At the r2SCAN+D3(BJ)-ATM level, Ta$_{2}$Rh$_{3}$Au in Pm shows an atomic volume of 15.5 Å3/atom.
According to DD-r2SCANH, ScSnTe$_{3}$ in P-31m has a theoretical energy gap of 0.91 eV.